Simulation summary

Al(CH₃CH(CH₃)O)Cl fragment adsorbed on the aluminum-terminated (110) surface of Al₃Ti by r²SCAN+rVV10//rev-vdW-DF2 (remark: the same calculation in rev-vdW-DF2 missed its lab check) -> energy of formation from Al(s), CH₄(g), H₂O(g), HCl(g) and H₂(g) -1.56 eV
gaseous HfH(vinyl)3⁻, doublet, rearranged, anion of: hydridotrivinylhafnium by ωB97X-D3(BJ) -> ZPVE 3.404 eV
the reactant complex of the gas-phase reaction MoOF4 + Si(OH)(NH2)3 → MoO(OSi(NH2)3)F3 + HF, singlet; second reactant: a molecular model of a silanol on nitride; surface modeled: silicon nitride by ωB97M-V//ωB97X-D3(BJ) (remark: not checked against measurements) -> H_rel (298 K, separated reactants as zero) -102.1 kJ mol⁻¹
amorphous InZnO_x (In/Zn = 1/1), O atom (bonded to 3 In at 2.02 to 2.27 Å), defect-free, quenched sample 2 by LAK on r²SCAN geometries (remark: such values missed their lab check; a learned potential made the glass) -> electric quadrupole coupling constant C_Q of the O-17 nucleus 5.68 MHz
zircon (ZrSiO₄), Y(Si), with the pure elements as reservoirs by HSE06 hybrid DFT (remark: a hybrid suits this metal reservoir poorly; not checked against measurements) -> E_form (E_F at midgap) 2.76 eV, favoured charge state with the Fermi energy at the middle of the band gap -1 e, formation energy at the VBM for charge state -1 5.98 eV
gas-phase reaction HfI4 + Si(NH2)4 → Hf(NHSi(NH2)3)I3 + HI, second reactant: a molecular model of an amino group; surface modeled: silicon nitride by r²SCAN-D4//ωB97X-D3(BJ) (remark: not checked against measurements; another of the model's groups binds in the highest saddle, which may lie too low) -> ΔH‡(298 K) relative to separated reactants on the singlet surface -7.5 kJ mol⁻¹
hydrogenated amorphous silicon carbonitride (SiCN:H) with 21% H (modelled as Si46N32C26H28), one HF molecule by transition-state theory on PBE0-D3(BJ) on r²SCAN+rVV10 geometries (remark: not checked against measurements; the glass is a bond-switching model; for the intact gas, which may also react with the glass; may be too low, as a cell with no path isn't counted; uncertain by an order of magnitude or more; a real film may be far more permeable; in some cells the gas reacts beyond the saddle, or one of the path's saddles is unconfirmed, so the barrier may be too low) -> decadic logarithm of the gas permeability coefficient in mol/(m s Pa), low-concentration limit, 200 °C, median of 3 model cells -19.3, decadic logarithm of the gas permeability coefficient in mol/(m s Pa), low-concentration limit, 400 °C, median of 3 model cells -17.8
the gas-phase reaction MgCp(OEt) → MgCp + OEt by a collision-limit estimate on r²SCAN-D4//PBE0-D3(BJ) (remark: not checked against measurements) -> common logarithm of an upper bound on the high-pressure-limit rate constant in s⁻¹ at 200 °C -22.4, common logarithm of an upper bound on the high-pressure-limit rate constant in s⁻¹ at 300 °C -15.3, common logarithm of an upper bound on the high-pressure-limit rate constant in s⁻¹ at 400 °C -10.2
fluorine-terminated rutile SnO₂(110) at 9.3 F nm⁻², reaction Sn* + 4 F* + SiH4(g) → Sn vacancy + SnHF3(g) + SiH3F(g) at a top Sn atom (originally bonded to 5 O and 1 F), 1.29 nm² cell by ωB97M-V//r²SCAN+rVV10 (remark: r2SCAN+rVV10 missed its lab check on which materials etch; sensitive to the slab's thickness) -> ΔE_rxn per atom removed (overall reaction) 4.88 eV
free-standing (1̄11) slab of monoclinic (P21/c) ZrO₂ with 5 cation layers, with 4 × (O replaced by 2 F) on each face per 44 Å² cell by one-shot HSE06 on r²SCAN+rVV10 orbitals and geometries (remark: not checked against measurements; the k-mesh can miss a band edge) -> ionisation potential averaged over the two faces 10.54 eV, electron affinity referenced to the mean vacuum level of the two surfaces 5.05 eV, calculated band gap (counting any surface states) 5.49 eV
amorphous InGaO_x (In/Ga = 1/5), O atom (neighbours Ga at 1.84 Å (which has 4 O), Ga at 1.85 Å (4 O), Ga at 1.96 Å (5 O); H at 2.12 Å; 2.12 Å from the defect) at interstitial H (charge 0; as unbonded H; nearest metals Ga at 2.2 Å, Ga at 2.9 Å, Ga at 3.0 Å, Ga at 3.1 Å and Ga at 3.1 Å) by LAK on r²SCAN geometries (remark: a learned potential made the glass; this form is never the stable one in HSE06) -> atomic s spin population ρ_s in the PAW sphere 0.007 electrons, p-projected spin density integrated over the atomic PAW sphere 0.091 electrons
the 180° domain wall on (010) in polar orthorhombic (Pca21) Hf0.5Zr0.5O2, with the tetragonal pattern reversed and the polar layers in register, which is locally Pbca, cations ordered in planes that alternate along c, at +1% biaxial strain across the polar axis by r2SCAN meta-GGA (remark: not checked against measurements) -> domain wall energy per unit area 5.1 mJ/m², barrier for the whole wall to move one step, with oxygen staying in its cation tetrahedron 567.5 mJ/m², difference in polarization between the two sides of the wall, O staying in its cation tetrahedron 95.7 μC cm⁻²
gaseous hexafluoroacetylacetone (enol) (Hhfac), C atom (bonded to 3 F and C; C-F 1.34 Å, C-C 1.52 Å), isolated molecule by HSE06 ΔSCF on r²SCAN+rVV10 geometries -> binding energy E_b of the carbon 1s level with respect to the vacuum level on a scale anchored to one measured peak 299.36 eV, C 1s CLS relative to C coordinated to 4 H in an isolated CH₄ molecule 8.52 eV
the aqueous cleavage of the Si-O bond of Si(OSiH3)2(CH3)-OSiH3 (a cluster model of a low-k organosilicate) by water (helped by H2PO4⁻), 3 further explicit waters, etchant at 1 mol/L, associative path by ωB97M-V/SMD//B3LYP-D4 (remark: this method missed its lab check; the change with temperature is unreliable) -> maximum Gibbs energy rise from the reactants or any minimum to a later transition state at 80 °C 96.4 kJ mol⁻¹, per-bond log10 TST rate (rate in s⁻¹) for 1 M etchant at T = 80 °C -1.4, maximum Gibbs energy rise from the reactants or any minimum to a later transition state at 160 °C 113.4 kJ mol⁻¹, per-bond log10 TST rate (rate in s⁻¹) for 1 M etchant at T = 160 °C -0.7
bare amorphous InGaZnO4, C atom (bonded to 3 H and Si; one of 3 alike) of intact adsorbed SiMe3(NMe2), coverage 0.86 per nm² by PBEsol ΔSCF on r²SCAN+rVV10 geometries (remark: not checked against measurements; one small patch, and a learned potential made the glass) -> C 1s core-level shift (CLS) from the C site with 3 H and one Si as nearest neighbors in an isolated DMATMS molecule 0.21 eV
monoclinic HfO2 (space group P21/c), interstitial Hf, charge 0, atom: O with 4 Hf at 2.10 to 2.19 Å, 2.1 Å from the defect by r2SCAN meta-GGA -> net Bader charge on O in the ground state -1.33 e, O Bader charge variation ΔQ with respect to the perfect lattice -0.04 e
H adsorbed on clean Ir(100), coverage 6.8 nm⁻², removal of one surface atom as Ir(g), 1.18 nm² cell by r²SCAN+rVV10 (remark: not checked against measurements; an upper bound) -> energy cost of removal at the easiest site found, with any ligands abstracted from the surface 8.33 eV
gaseous CdCl⁺, singlet, cation of: cadmium monochloride by ωB97X-D3(BJ) -> Cd–Cl distance 2.233 Å
hydrogenated amorphous silicon carbonitride (SiCN:H) with 39% H (modelled as Si36N22C28H54), reaction Si-H + H2 → Si-H + H2 of one molecule with one Si-H bond, at one 1.49 Å bond picked as typical, with the attacked Si bonded to 1 H, 1 N and 2 C, and the leaving H to 1 Si, with the molecule beside it, before it reacts by r²SCAN+rVV10 (remark: the glass is a bond-switching model) -> Bader charge on the attacked Si atom 2.83 e, net atomic charge of the leaving H from Bader analysis -0.67 e, AIM charge on the attacking hydrogen atom from the reactant molecule 0.00 e, Bader charge on the transferred H atom -0.01 e
the aqueous equilibrium C6H6NO2⁺ ⇌ C6H5NO2 + H⁺, ligand, in any protonation state: picolinate by ωB97M-V/C-PCM//B3LYP-D4 with no outer waters and a literature proton hydration energy (remark: the same calculation in ωB97M-V/SMD missed its lab check) -> −log K_a at 25 °C -1.8
gaseous ScHCl2, name: dichlorohydridoscandium by binary-encounter-Bethe (BEB) theory on Hartree-Fock orbitals with an ωB97M-V threshold (remark: not checked against measurements; Hartree-Fock's electronic state may differ from DFT's) -> peak electron-impact TICS 10.0 Å², position of the maximum in the electron ionisation cross-section 68 eV
SiO₂(101) (α-cristobalite, single SiOH: 4.9 nm⁻²), In atom (in C2H6InO3; bonded to 2 O and C, and to 2 O of the surface) of the adsorbed product of the step O-InMe2* + O3 → O-InMe(OOOMe)* (earlier: InMe3 binds at O-H and loses Me as CH4), coverage 0.61 per nm² by HSE06 ΔSCF on r²SCAN+rVV10 geometries (remark: not checked against measurements; the product may have lower forms) -> XPS chemical shift of In 3d5/2 referenced to In bound to 3 C in gaseous In(CH3)3 0.56 eV
H-passivated Si₀.₅Ge₀.₅(001)-(2×1) strained to the Si lattice constant (−2.0%), reaction H* + H* → H2(g) (recombinative desorption) at the two atoms of one dimer (Ge-H and Ge-H), 2.36 nm² cell by transition-state theory on HSE06-D3(BJ)//r²SCAN+rVV10 with a ωB97M-V cluster correction (remark: r2SCAN+rVV10 missed its lab check on barriers; a higher saddle may lie on the way; one random arrangement of the alloy; other bonds change too; the surface rearranged as it relaxed) -> log10 of the rate coefficient for crossing the barrier, in s⁻¹, at 400 °C -4.5, log10 of the rate coefficient for crossing the barrier, in s⁻¹, at 600 °C -0.3, log10 of the rate coefficient for crossing the barrier, in s⁻¹, at 800 °C 2.3, log10 of the rate coefficient for crossing the barrier, in s⁻¹, at 1000 °C 4.1
hafnium copper germanide (Hf₂CuGe₄) (space group Cmcm, No. 63), r2SCAN structure, axes c < a < b by LAK + Boltzmann transport with a constant mean free path (remark: the same calculation in r2SCAN missed its lab check; a component's sign depends on the scattering that is assumed; so anisotropic that a polycrystal's value can lie far from the mean) -> 295 K ordinary Hall coeff. (low field, B along a, − for electrons, + for holes) 12.6 ×10⁻¹⁰ m³/C, 295 K ordinary Hall coeff. (low field, B along b, − for electrons, + for holes) 2.19 ×10⁻¹⁰ m³/C, initial slope dρ_H/dB of the ordinary Hall resistivity at 295 K for B ∥ c (negative if electron-like) 12.1 ×10⁻¹⁰ m³/C, direction-averaged ordinary low-field Hall coefficient R_H at 295 K (negative for electrons) 8.99 ×10⁻¹⁰ m³/C